Calculated properties

We ran r2SCAN meta-GGA on Y₂Rh₆SiB [Fm3̄m] and found that its reflectance at 450 nm is 54 %, its reflectance at 550 nm is 61 %, its reflectance at 633 nm is 57 % and its reflectance at 650 nm is 58 %.